DFT results

## Cl5K3NRe [#1]
rev-vdW-DF2 results
formation enthalpy: -1.42 eV per atom

## Li2MgCdSb2 [P-4m2]
HSE06 results
formation enthalpy: -0.57 eV per atom

## AgLiPt [#216]
r2SCAN results
formation enthalpy: 0.10 eV per atom

## CsSrBr3 [Pnma]
r2SCAN+rVV10 results
formation enthalpy: -2.28 eV per atom

## AgCo2NaO4 [#187]
r2SCAN+U results
formation enthalpy: -1.23 eV per atom

## CaBeSi [P4/nmm]
r2SCAN results
formation enthalpy: -0.35 eV per atom

## LaV2B6 [Immm]
r2SCAN results
formation enthalpy: -0.70 eV per atom

## InLi3 [#225]
r2SCAN results
formation enthalpy: -0.28 eV per atom

## Mo2NbSi6 [#69]
r2SCAN+rVV10 results
formation enthalpy: -0.47 eV per atom

## AlGeSe [#166]
r2SCAN results
formation enthalpy: -0.59 eV per atom

## cubic magnesium hexafluorozirconate
r2SCAN results
formation enthalpy: -3.97 eV per atom

## ZnZr3 [#139]
r2SCAN results
formation enthalpy: -0.12 eV per atom

## CuAuI2 [I-42d]
r2SCAN+rVV10 results
formation enthalpy: 0.00 eV per atom

## AgORb3 [#221]
r2SCAN results
formation enthalpy: -0.58 eV per atom

## Hf2Se (dihafnium selenide) [#194]
r2SCAN+D4 results
formation enthalpy: -0.94 eV per atom

## CsLi3S2 [#12]
r2SCAN+rVV10 results
formation enthalpy: -1.43 eV per atom

## CIn2O5 [#8]
r2SCAN results
formation enthalpy: -1.62 eV per atom

## InS (indium monosulfide) [#36]
HSE06 results
formation enthalpy: -0.55 eV per atom
experiment: InS (Pnnm): formation enthalpy = -33 kcal/mol (298 K)

## BaO10Si3Y2 [#11]
r2SCAN results
formation enthalpy: -3.44 eV per atom

## GeNiPt2 [#69]
r2SCAN results
formation enthalpy: -0.32 eV per atom

## Sb5Sn3 [#166]
r2SCAN results
formation enthalpy: 0.02 eV per atom

## Heusler MgNi2Sb
r2SCAN results
formation enthalpy: -0.20 eV per atom

## FeSe2 (iron diselenide) [#205]
r2SCAN results
formation enthalpy: -0.27 eV per atom
experiment: FeSe2 (Pnnm): formation enthalpy = -108.7 kJ/mol (298 K)

## Cu2ZnO2 [C222]
HSE06 results
formation enthalpy: -0.72 eV per atom

## Mg2NCl (magnesium nitride chloride) [#166]
r2SCAN results
formation enthalpy: -1.37 eV per atom

## O8Pa2PbZr [#82]
r2SCAN results
formation enthalpy: -3.35 eV per atom

## O5Tl4W [#2]
HSE06 results
formation enthalpy: -1.22 eV per atom

## CNTaZr [#123]
r2SCAN results
formation enthalpy: -1.23 eV per atom

## BeCaI4 [#88]
r2SCAN+rVV10 results
formation enthalpy: -1.14 eV per atom

## NaTe2Tl [#187]
r2SCAN+rVV10 results
formation enthalpy: -0.51 eV per atom

## CdI2-type platinum diselenide
HSE06+D3 results
formation enthalpy: -0.46 eV per atom

## S2YZr [#194]
r2SCAN results
formation enthalpy: -1.88 eV per atom